Simulation summary

baddeleyite-type HfO2, Sc-on-Hf substitution (Sc_Hf), charge +1, spin 1, about C1 symmetry, nucleus: O with 2 Hf at 2.16 to 2.27 Å and 1 Sc at 2.19 Å, 2.72 Å from the atom with the most spin / r²SCAN on HSE06 geometries (remark: a lower, rearranged state exists; in a test radical the isotropic part was over 25% off the all-electron value) / isotropic part of the ¹⁷O hyperfine tensor -44.5 MHz / axial component of the ¹⁷O hyperfine tensor, (A∥ − A_iso)/2 -47.7 MHz
monoclinic ZrO2 (space group P21/c), Cd on Zr's site, charge -1, spin 1/2, about C1 symmetry, nucleus: O with 3 Zr at 2.08 to 2.17 Å and 1 O at 2.39 Å, 2.39 Å from the atom with the most spin / r²SCAN on HSE06 geometries (remark: this charge is never the stable one; in a test radical the isotropic part was over 25% off the all-electron value) / isotropic part of the ¹⁷O hyperfine tensor -41.2 MHz / axial component of the ¹⁷O hyperfine tensor, (A∥ − A_iso)/2 -33.3 MHz
alpha-Al2O3 (space group R-3c), Ga on Al's site next to Y on Al's site, charge -1, spin 1/2, about C1 symmetry, nucleus: O with 2 Al at 1.70 to 1.78 Å and 1 Y at 2.03 Å, 2.39 Å from the atom with the most spin / DD-PBE0 on HSE06 geometries (remark: this charge is never the stable one) / isotropic part of the ¹⁷O hyperfine tensor -79.8 MHz / axial component of the ¹⁷O hyperfine tensor, (A∥ − A_iso)/2 -13.4 MHz / ¹⁷O CQ -2.65 MHz / Voronoi atomic spin population ρ 0.097 electrons